With r2SCAN, we obtain for SrIn$_{2}$P$_{2}$ in P6$_{3}$/mmc a computed electronic band gap of 0.73 eV.
Calculations on NdTb3Zn2 in P4/mmm with r2SCAN yield a formation energy per atom of -0.26 eV/atom.
With r2SCAN+rVV10, we obtain for CdBiP in C2 a magnetization M of 0.00 μB/atom.
Calculations on a (11$\bar{2}$0)-oriented surface of hexagonal Mg$_{2}$Ni in P6$_{2}$22 (NSP calculation) with r2SCAN yield a surface energy γ of 1.26 J m-2.
With r2SCAN, we obtain for Ni$_{7}$PdSi$_{8}$ in P$\bar{1}$ a crystallographic density D$_{x}$ of 6.27 g/cm³, a signed distance to the hull of all other phases (positive above) of 21 meV atom⁻¹, a cohesive energy of 5.09 eV/atom and a D(E$_{F}$) of 0.27 per eV per atom.
With r2SCAN, we obtain for ScWTc$_{2}$ in Fm$\bar{3}$m a crystallographic density D$_{x}$ of 11.29 g/cm³, a signed distance to the hull of all other phases (positive above) of 4 meV atom⁻¹, a cohesive energy of 6.37 eV/atom and a D(E$_{F}$) of 0.93 per eV per atom.
With r2SCAN+U, we obtain for In$_{3}$CrF$_{6}$ in Pnnm a bulk elastic modulus of 28 GPa.
Calculations on BaSrAlSbO$_{6}$ in F$\bar{4}$3m with r2SCAN yield a V/N of 12.2 A^3/atom.
With r2SCAN, we obtain for Ga$_{2}$Hf$_{5}$N$_{3}$ in R$\bar{3}$m a V/N of 14.6 A^3/atom.
With r2SCAN+rVV10, we obtain for MgBe$_{2}$H$_{6}$ in C2/c a formation energy per atom of -0.14 eV/atom.
Calculations on Ba$_{5}$Bi$_{2}$O$_{2}$ in P4/mmm with r2SCAN+rVV10 yield a crystallographic density D$_{x}$ of 6.19 g/cm³, a signed distance to the hull of all other phases (positive above) of 42 meV atom⁻¹ and a cohesive energy of 4.37 eV/atom.
Calculations on CeTiGe in I4/mmm with r2SCAN yield a V/N of 22.9 A^3/atom.